Calculations on HfFe5 (F-43m) (+2% biaxial strain in the (001) plane, other dimensions held) with PBEsol yield a strain energy Es of 10.93 meV per atom and a mean in-plane normal stress in the tension-positive convention of 7.392 GPa.
Calculations on CS2 (P42/mnm, no. 136) (+2.25% biaxial strain in the (001) plane, other dimensions held) with r2SCAN+D3(BJ) yield a strain energy Es of 0.819 meV per atom and a mean in-plane normal stress in the tension-positive convention of 0.202 GPa.